Formula  Space group  System  Method  Remark  Computed bandgap [eV]  expt.
RbYbSe2  P6_3/mmc  -  DFT-PBEsol  4f levels left out  1.9  -
coesite (silicon dioxide)  C2/c  -2.4% [001] uniaxial strain  DD-RSH-CAM  doubtful: a label or description may not fit the structure that was computed  10.5  unstrained SiO2 (α-quartz, P3121): band gap 8.9 eV